Compound	Symmetry	Method	Hole eff. mass (directional harmonic avg.) [m_e]
monoclinic TlGeF2Br	#11	rVV10	0.850